Calculated properties

formula & space group & case & theory & remark & result \\
\hline
cubic Y$_2$O$_3$ & Ia$\bar{3}$, No. 206 & Sb atom occupying an Y lattice site, Y site with O coordination number 6 and average bond distance 2.28 Å, supercell moment 1 μB for charge -1, 0 μB for charge -2 & r²SCAN & one charge is never the lowest (negative U); the host also self-traps holes; such energies were too low in their lab check & classical (Franck-Condon) emission energy for radiative hole capture at charge -2 2.50 eV; vertical photoionization energy for hole emission from charge state -1 4.63 eV \\
m-HfO$_2$ & - & complex of an interstitial Li atom and a S atom occupying an O lattice site, charge +1, on the O site with 3 Hf at 2.04 to 2.14 Å, atom: S with 5 Hf at 2.37 to 3.27 Å, 7 O at 2.66 to 2.98 Å and 1 Li at 2.68 Å, part of the defect & r2SCAN ΔSCF & such values missed their lab check, which had only other elements & S 2p XPS chemical shift vs. S on the O site (q = 0) 0.27 eV; initial-state component of the S 2p XPS chemical shift, referenced to sulfur substituting for oxygen in the 0 charge state 0.26 eV; final-state relaxation contribution to the S 2p BE shift (reference: S on the O sublattice at charge 0) 0.01 eV \\